- In₃Au₂ (P6₃/mmc): r²SCAN interband contribution to ε2 at 0.5 eV 118, interband contribution to ε2 at 0.75 eV 58, interband contribution to ε2 at 1 eV 38, interband contribution to ε2 at 1.25 eV 34, interband contribution to ε2 at 1.5 eV 34, interband contribution to ε2 at 2 eV 28
- CePdF6 (P-31c): r2SCAN shifted to the HSE06 gap direct absorption edge (α = 1 μm⁻¹) 3.11 eV, calculated absorption onset energy minus bandgap 0.21 eV, direct absorption edge (α = 10 μm⁻¹) 3.18 eV, direct optical absorption coefficient α at λ = 589 nm 0.00 per μm, theoretical maximum power conversion efficiency of a 0.5 μm thick solar cell from direct absorption 3.3 %
- SmTlTe₂ (R-3m): HSE06 (remark: 4f levels left out) calculated energy band gap 0.92 eV
- AuLa₆Ge₂ (Immm): r²SCAN number of electrons in occupied 5d states per La atom 2.2, mean energy of the filled lanthanum 5d states measured from the Fermi level -1.44 eV, number of electrons in occupied 4f states per La atom 0.1, mean energy of the filled lanthanum 4f states measured from the Fermi level -1.22 eV, number of electrons in occupied 5d states per Au atom 9.5, mean energy of the filled gold 5d states measured from the Fermi level -4.68 eV
- SnIr₂LaSb (P4/nmm): r²SCAN mean imaginary part of the interband dielectric function from 800 to 2500 nm 26
- CsTiSnCl6 (C2): r2SCAN+U+rVV10 first-neighbor distance r(Ti–Cl) 2.39 Å, first-neighbor distance r(Sn–Cl) 2.65 Å, first-neighbor distance r(Cs–Cl) 3.38 Å
- CuAsS2 (Pna21): r²SCAN average electron effective mass 0.72 m_0
- C6H20Br2N2O2 (P-1): r2SCAN+rVV10 shifted to the HSE06 gap real part of the refractive index at 589 nm with the electric field 39° off the b axis 1.64, refractive index at 19° from [001] at a wavelength of 589 nm 1.67, RI at 589 nm (vibration direction 39° from a) 1.68